the reaction Ta(CH3)2NCl2* → Ta(CH3)2Cl2* + N* on N-terminated ε-TaN(10-11)
functional: harmonic transition-state theory on optB88-vdW//rev-vdW-DF2
remark: the same calculation in rev-vdW-DF2 missed its lab check on barriers; a lower path, on which other bonds change too, may exist; the barrier may be too low, as DFT didn't follow the whole path
lg(k_fwd/s⁻¹) at 200 °C: -3.1
lg(k_fwd/s⁻¹) at 300 °C: -0.3
lg(k_fwd/s⁻¹) at 400 °C: 1.7
log10 of the backward rate constant in site⁻¹ s⁻¹ at 300 °C and unit coverages: 3.9

surface reaction CCN(ads) → CN(ads) + C(ads) on Ni-terminated δ-Ni2Si(100) (indexed with b < a < c)
functional: harmonic transition-state theory on optB88-vdW//rev-vdW-DF2
remark: the same calculation in rev-vdW-DF2 missed its lab check on barriers
lg(k_fwd/s⁻¹) at 200 °C: 1.8
lg(k_fwd/s⁻¹) at 300 °C: 3.8
lg(k_fwd/s⁻¹) at 400 °C: 5.2
log10 of the backward rate constant in site⁻¹ s⁻¹ at 300 °C and unit coverages: 2.2

CH3CH2CO(ads) → CH3CHCO(ads) + H(ads) on the Co(0001) surface
functional: harmonic transition-state theory on rev-vdW-DF2
remark: this method missed its lab check on barriers
lg(k_fwd/s⁻¹) at 200 °C: 8.1
lg(k_fwd/s⁻¹) at 300 °C: 8.9
lg(k_fwd/s⁻¹) at 400 °C: 9.5
log10 of the backward rate constant in site⁻¹ s⁻¹ at 300 °C and unit coverages: 8.3

CH3CHC_ads → CH2CHC_ads + H_ads on aluminum-terminated RuAl(100)
functional: harmonic transition-state theory on rev-vdW-DF2
remark: this method missed its lab check on barriers
lg(k_fwd/s⁻¹) at 200 °C: 0.9
lg(k_fwd/s⁻¹) at 300 °C: 2.8
lg(k_fwd/s⁻¹) at 400 °C: 4.2
log10 of the backward rate constant in site⁻¹ s⁻¹ at 300 °C and unit coverages: 1.7

Rh–CH2CHCH bond cleavage in adsorbed Rh(CH2CHCH), giving Rh* + CH2CHCH*, on Rh(211)
functional: harmonic transition-state theory on rev-vdW-DF2
remark: this method missed its lab check on barriers; the saddle has no imaginary mode on a rigid slab
lg(k_fwd/s⁻¹) at 200 °C: 8.4
lg(k_fwd/s⁻¹) at 300 °C: 9.1
lg(k_fwd/s⁻¹) at 400 °C: 9.6
log10 of the backward rate constant in site⁻¹ s⁻¹ at 300 °C and unit coverages: 10.7

Rh(C2H5)(CO)2 + H → Rh(CO)2 + C2H6 reaction with all species adsorbed on Al/Rh-terminated RhAl(110)
functional: harmonic transition-state theory on optB88-vdW//rev-vdW-DF2
remark: the same calculation in rev-vdW-DF2 missed its lab check on barriers
log₁₀(k1/s⁻¹), forward step, per site with θ = 1 for each adsorbed reactant, T = 200 °C: 6.8
log₁₀(k1/s⁻¹), forward step, per site with θ = 1 for each adsorbed reactant, T = 300 °C: 7.9
log₁₀(k1/s⁻¹), forward step, per site with θ = 1 for each adsorbed reactant, T = 400 °C: 8.6
log10 of the backward rate constant in site⁻¹ s⁻¹ at 300 °C and unit coverages: 1.7

surface reaction CCCCC_ads → CCC_ads + C2_ads on Mo3Si(110), Si termination
functional: harmonic transition-state theory on rev-vdW-DF2
remark: this method missed its lab check on barriers; the barrier may be far too high, as the path may not begin at the reactant's lowest pose
lg(k_fwd/s⁻¹) at 200 °C: -2.1
lg(k_fwd/s⁻¹) at 300 °C: 0.6
lg(k_fwd/s⁻¹) at 400 °C: 2.6
log10 of the backward rate constant in site⁻¹ s⁻¹ at 300 °C and unit coverages: 5.2

the reaction CH3C(CH2)OH* → CH3C(CH)OH* + H* on Cu(111)
functional: harmonic transition-state theory on RPBE//rev-vdW-DF2
remark: the reactant is unbound in this method, so this means little
lg(k_fwd/s⁻¹) at 200 °C: 0.3
lg(k_fwd/s⁻¹) at 300 °C: 2.4
lg(k_fwd/s⁻¹) at 400 °C: 4.0

CCHCH2CO + O → CCHCHCO + OH reaction with all species adsorbed on Ru(0001)
functional: harmonic transition-state theory on optB88-vdW//rev-vdW-DF2
remark: the same calculation in rev-vdW-DF2 missed its lab check on barriers
log₁₀(k1/s⁻¹), forward step, per site with θ = 1 for each adsorbed reactant, T = 200 °C: 0.6
log₁₀(k1/s⁻¹), forward step, per site with θ = 1 for each adsorbed reactant, T = 300 °C: 2.8
log₁₀(k1/s⁻¹), forward step, per site with θ = 1 for each adsorbed reactant, T = 400 °C: 4.4
log10 of the backward rate constant in site⁻¹ s⁻¹ at 300 °C and unit coverages: 5.4

decomposition of adsorbed Al(CH3CH(CH2)CH3)Cl2 to adsorbed AlCl2 and CH3CH(CH2)CH3 on aluminum-terminated Al3Ti(110)
functional: harmonic transition-state theory on RPBE//rev-vdW-DF2
remark: the saddle has no imaginary mode on a rigid slab
lg(k_fwd/s⁻¹) at 200 °C: 6.9
lg(k_fwd/s⁻¹) at 300 °C: 7.8
lg(k_fwd/s⁻¹) at 400 °C: 8.5
log10 of the backward rate constant in site⁻¹ s⁻¹ at 300 °C and unit coverages: 8.5
common logarithm of the reaction probability per molecule striking the surface from the gas at 300 °C: -3.9

elementary step CHCCCHO* + * → CCCHO* + CH* on Mo(110)
functional: harmonic transition-state theory on r²SCAN+rVV10//rev-vdW-DF2
remark: the same calculation in rev-vdW-DF2 missed its lab check on barriers
lg(k_fwd/s⁻¹) at 200 °C: 5.4
lg(k_fwd/s⁻¹) at 300 °C: 6.7
lg(k_fwd/s⁻¹) at 400 °C: 7.7
log10 of the backward rate constant in site⁻¹ s⁻¹ at 300 °C and unit coverages: 1.6

surface reaction SiHI2(a) → SiI2(a) + H(a) on the Si termination of hexagonal MoSi2(10-11)
functional: harmonic transition-state theory on r²SCAN+rVV10//rev-vdW-DF2
remark: the same calculation in rev-vdW-DF2 missed its lab check on barriers; the surface itself rearranges; an adsorbate has partly split; the saddle has no imaginary mode on a rigid slab; the barrier may be too low, as DFT didn't follow the whole path
lg(k_fwd/s⁻¹) at 200 °C: 10.3
lg(k_fwd/s⁻¹) at 300 °C: 10.7
lg(k_fwd/s⁻¹) at 400 °C: 11.0

reaction Cu(CH3CH(CH2)CH3)* → Cu(CH3C(CH2)CH3)* + H* on Al-terminated θ-CuAl2(001)
functional: harmonic transition-state theory on RPBE//rev-vdW-DF2
remark: the barrier may be too low, as DFT didn't follow the whole path
lg(k_fwd/s⁻¹) at 200 °C: 5.0
lg(k_fwd/s⁻¹) at 300 °C: 6.4
lg(k_fwd/s⁻¹) at 400 °C: 7.4
log10 of the backward rate constant in site⁻¹ s⁻¹ at 300 °C and unit coverages: 7.5

elementary step Mo(OH)Cl* → MoCl* + OH* on the Mo/N termination of β-Mo2N(001)
functional: harmonic transition-state theory on rev-vdW-DF2
remark: this method missed its lab check on barriers
lg(k_fwd/s⁻¹) at 200 °C: 2.2
lg(k_fwd/s⁻¹) at 300 °C: 4.3
lg(k_fwd/s⁻¹) at 400 °C: 5.7
log10 of the backward rate constant in site⁻¹ s⁻¹ at 300 °C and unit coverages: 9.7

surface reaction CHCHCHCC_ads → CHCHCC_ads + CH_ads on Al3Ta(110), Al termination
functional: harmonic transition-state theory on optB88-vdW//rev-vdW-DF2
remark: the same calculation in rev-vdW-DF2 missed its lab check on barriers
lg(k_fwd/s⁻¹) at 200 °C: -5.0
lg(k_fwd/s⁻¹) at 300 °C: -1.9
lg(k_fwd/s⁻¹) at 400 °C: 0.3
log10 of the backward rate constant in site⁻¹ s⁻¹ at 300 °C and unit coverages: 1.1

Al–ligand bond scission in adsorbed Al(N(CH3)2)3F yielding surface-bound Al(N(CH3)2)2F and N(CH3)2 fragments on Al/Ir-terminated IrAl(110)
functional: harmonic transition-state theory on r²SCAN+rVV10//rev-vdW-DF2
remark: the same calculation in rev-vdW-DF2 missed its lab check on barriers
lg(k_fwd/s⁻¹) at 200 °C: 7.4
lg(k_fwd/s⁻¹) at 300 °C: 8.4
lg(k_fwd/s⁻¹) at 400 °C: 9.1
log10 of the backward rate constant in site⁻¹ s⁻¹ at 300 °C and unit coverages: 3.0